Computed values

bilayer of α-In2Se3-type Ga2Te3, upper layer fourfold side up and lower layer fourfold side down, sliding from AbBcA BaCcB to AbBcA CbAaC stacking, anion positions in capital letters, lowest atomic plane first | r²SCAN+rVV10 (remark: not checked against measurements) | magnitude of ΔV across a lone α-In2Se3-type Ga2Te3 layer on this lattice 0.88 V